Simulation summary

compound, symmetry, case, functional, remark, average electron effective mass [m_0], experiment
silver cyanide, R3m, ε_biax = -0.5% in the (11-20) plane, HSE06+D3, -, 0.65, -
MgZn4SSe4, R3m, -1.5% biaxial strain in the (10-10) plane, DFT-PBEsol, -, 0.12, -
C2N4O4S3, C2/c, -, HSE06+D3(BJ), -, 2.98, -
tantalum pentoxide, Pbam, uniaxially strained by -1% along [100], DFT-r2SCAN, -, 0.73, -
C26H8I2F14N2O4, P-1, -, r²SCAN+D3(BJ), doubtful: two programs disagree under rVV10, 3.38, -
15R-silicon carbide, R3m, shear strain of +1.5% between the [11-20] and [1-100] directions, r²SCAN+D4, -, 0.35, "unstrained SiC (15R, R3m): electron mass 1 m_e"
Cd5ZnS2Te4, Cm, ε_biax = -1.5% in the (001) plane, DFT-PBEsol, -, 0.07, -
beta-gallium nitride, -, uniaxially strained by -0.8% along [110], DFT-r2SCAN, -, 0.17, "unstrained GaN (zincblende, F-43m): electron mass 0.15 m_e (band edge)"
corundum-type indium oxide, -, -, r²SCAN+D4, -, 0.19, In2O3 (Ia-3): electron mass 0.3 m_e (crystalline)
α-PbO2-type tin dioxide, -, "biaxially strained by -4.5% in the (100) plane, cell otherwise fixed", optB88-vdW, -, 0.21, "unstrained SnO2 (rutile, P42/mnm): electron mass 0.24 m_e"
SrOsF6, R-3m, -, DFT-r2SCAN, doubtful, 6.64, -
Na2ZnSiSe4, I-42m, -, WC, -, 0.19, -